{"compound": "CaMgNi4", "space_group": "F-43m", "method": "r²SCAN, from the optical spectrum", "plasma energy of the free electrons [eV]": 3.36}
{"compound": "ZrHCl", "space_group": "R-3m", "method": "r²SCAN+rVV10, from the optical spectrum", "plasma energy of the free electrons [eV]": 3.39}
{"compound": "Ba2NbO2F4", "space_group": "I4/mmm", "method": "r²SCAN+rVV10, from the optical spectrum", "plasma energy of the free electrons [eV]": 2.56}
{"compound": "Bi2Ba2LiSb", "space_group": "I4mm, No. 107", "method": "r²SCAN+rVV10, from the optical spectrum", "plasma energy of the free electrons [eV]": 4.92}